Computed values

1. interstitial H in amorphous In-Zn oxide (In:Zn = 1:1), charge +1, as a hydroxyl whose O is bonded to Zn at 2.03 Å, Zn at 2.05 Å, In at 2.32 Å, with the next O 1.83 Å from H: DFT-r2SCAN (remark: a learned potential made the glass; this method's wavenumbers just missed their lab check) harmonic vibrational frequency of the O-H stretch 3353 1/cm, O-H bond length 0.984 Å, Bader charge of H 0.60 e
2. H interstitial in amorphous InGaZnO$_4$, in charge state -1, bonded as H–O(Zn)2(In) with O–Zn 1.92, 2.15 Å and O–In 2.18 Å, next O 1.7 Å from H: DFT-r2SCAN (remark: a learned potential made the glass; this method's wavenumbers just missed their lab check) harmonic vibrational frequency of the O-H stretch 3205 1/cm, O-H bond length 0.989 Å, Bader charge of H 0.62 e
3. interstitial H in a non-crystalline In-Ga-Zn mixed oxide (In:Ga:Zn = 1:3:2 by moles of metal), in charge state -1, bonded as H–O(Ga)2(In) with O–Ga 1.98, 2.14 Å and O–In 2.26 Å, next O 2.22 Å from H: DFT-r2SCAN (remark: a learned potential made the glass; this method's wavenumbers just missed their lab check) harmonic vibrational frequency of the O-H stretch 3611 1/cm, O-H bond length 0.973 Å, Bader charge of H 0.61 e
4. interstitial H in a non-crystalline In-Ga-Zn mixed oxide (In:Ga:Zn = 3:2:1 by moles of metal), hydroxyl on Ga and In (O–metal distances 1.87 and 2.07 Å in that order), charge +1, closest O to H outside the hydroxyl at 1.57 Å: DFT-r2SCAN (remark: a learned potential made the glass; this method's wavenumbers just missed their lab check) harmonic vibrational frequency of the O-H stretch 2655 1/cm, O-H bond length 1.020 Å, Bader charge of H 0.64 e
5. interstitial H in a non-crystalline In-Ga-Zn mixed oxide (In:Ga:Zn = 5:1:3 by moles of metal), q = -1, O–H configuration, O bonds to Zn/In/Zn of 1.99/2.23/2.26 Å, second-shortest H–O distance 1.82 Å: DFT-r2SCAN (remark: a learned potential made the glass; this method's wavenumbers just missed their lab check) harmonic vibrational frequency of the O-H stretch 3303 1/cm, O-H bond length 0.986 Å, Bader charge of H 0.61 e
6. interstitial H in a non-crystalline In-Ga-Zn mixed oxide (In:Ga:Zn = 2:2:1 by moles of metal), hydroxyl on Zn and In (O–metal distances 2.00 and 2.18 Å in that order), charge +1, closest O to H outside the hydroxyl at 2.04 Å: DFT-r2SCAN (remark: a learned potential made the glass; this method's wavenumbers just missed their lab check) harmonic vibrational frequency of the O-H stretch 3542 1/cm, O-H bond length 0.976 Å, Bader charge of H 0.60 e
7. interstitial H in a non-crystalline In-Ga-Zn mixed oxide (In:Ga:Zn = 2:1:1 by moles of metal), charge state q = -1, hydroxyl with r(O–In) = 2.13, 2.18, 2.51 Å and r(H···O) = 1.61 Å to the next O: DFT-r2SCAN (remark: a learned potential made the glass; this method's wavenumbers just missed their lab check) harmonic vibrational frequency of the O-H stretch 2937 1/cm, O-H bond length 1.004 Å, Bader charge of H 0.63 e
8. interstitial H in amorphous In-Ga-Zn oxide (In:Ga:Zn = 2:1:2), charge +1, as a hydroxyl whose O is bonded to Ga at 1.98 Å, In at 2.24 Å, In at 2.31 Å, with the next O 1.47 Å from H: DFT-r2SCAN (remark: a learned potential made the glass; this method's wavenumbers just missed their lab check) harmonic vibrational frequency of the O-H stretch 2430 1/cm, O-H bond length 1.031 Å, Bader charge of H 0.64 e
9. interstitial H in amorphous In-Ga oxide (In:Ga = 1:5), charge +1, as a hydroxyl whose O is bonded to Ga at 1.93 Å, Ga at 2.03 Å, In at 2.46 Å, with the next O 1.76 Å from H: DFT-r2SCAN (remark: a learned potential made the glass; this method's wavenumbers just missed their lab check) harmonic vibrational frequency of the O-H stretch 3099 1/cm, O-H bond length 0.997 Å, Bader charge of H 0.62 e
10. interstitial H in non-crystalline In-Zn oxide of metal ratio In:Zn = 5:1, in charge state -1, bonded as H–O(Zn)(In)2 with O–Zn 2.25 Å and O–In 2.25, 2.40 Å, next O 2.26 Å from H: DFT-r2SCAN (remark: a learned potential made the glass; this method's wavenumbers just missed their lab check) harmonic vibrational frequency of the O-H stretch 3604 1/cm, O-H bond length 0.973 Å, Bader charge of H 0.55 e
11. interstitial H in a non-crystalline In-Ga-Zn mixed oxide (In:Ga:Zn = 4:1:1 by moles of metal), in charge state -1, bonded as H–O(In)(Zn)2 with O–In 2.11 Å and O–Zn 2.12, 2.42 Å, next O 1.81 Å from H: DFT-r2SCAN (remark: a learned potential made the glass; this method's wavenumbers just missed their lab check) harmonic vibrational frequency of the O-H stretch 3312 1/cm, O-H bond length 0.985 Å, Bader charge of H 0.59 e
12. interstitial H in amorphous In-Ga-Zn oxide (In:Ga:Zn = 1:1:2), charge -1, as a hydroxyl whose O is bonded to Zn at 1.93 Å, Ga at 1.99 Å, with the next O 1.62 Å from H: DFT-r2SCAN (remark: a learned potential made the glass; this method's wavenumbers just missed their lab check) harmonic vibrational frequency of the O-H stretch 3150 1/cm, O-H bond length 0.991 Å, Bader charge of H 0.60 e